pristine Co(0001), surface Co atom (bonded to 9 Co, and to Cl of the adsorbate; 0.1 Å above the adsorbate-free surface's top heavy atom; one of 4 alike) beside intact adsorbed ZrCl4, adsorption density 1.19 nm⁻² by PBEsol ΔSCF on r²SCAN+rVV10 geometries (remark: its lab check passed, but had no case like this; its calibration, in a metal, may not carry over; about the mean of a spin-split line) → core-level Co 2p3/2 binding energy (from the Fermi level, calibrated to one measured line) 778.14 eV